| compound | symmetry | system | functional | mean outward shift of the defect site's first shell of neighbours [Å] | largest shift of a host atom [Å] |
|---|---|---|---|---|---|
| tetragonal Ti5NbRu6 | I4/mmm, no. 139 | neutral vacancy on the titanium sublattice (site 2 of 3), 24-atom cell | DFT (r2SCAN) | 0.014 | 0.118 |